r²SCAN gives AgHg3 (Cmcm, orthorhombic) a magnetization M of 0.0 μB per atom.